hybrid DFT (HSE06) run on ordered Al0.375In0.625 (#38) finished: density of states within about 0.4 eV of the Fermi level = 0.395 states/eV per atom, highest zone-centre vibration of the computed cell = 163.2 cm⁻¹
hybrid DFT (HSE06) run on Au2In5Sn3 (P1) (remark: doubtful) finished: density of states within about 0.4 eV of the Fermi level = 0.352 states/eV per atom, energy of mixing from AuSn4 and AuIn4 in the Ccce structure = -13.47 meV/atom
DFT (r2SCAN) run on C3NbTaTi (#99), on the lattice of VTaNbC3 finished: density of states within about 0.4 eV of the Fermi level = 0.291 states/eV per atom
rev-vdW-DF2 run on In5Mg3Pt4 (#215) finished: density of states within about 0.4 eV of the Fermi level = 0.455 states/eV per atom